{"formula": "CsBaP", "sg": "P4/nmm, tetragonal", "xc": "HSE06 hybrid DFT", "calculated Eg^dir [eV]": 1.602, "G_VRH [GPa]": 5.12, "Young's modulus (Voigt–Reuss–Hill average) [GPa]": 13.89, "elastic stiffness coefficient c11 [GPa]": 29.33, "elastic stiffness coefficient c12 [GPa]": 4.51, "elastic stiffness coefficient c13 [GPa]": 12.01}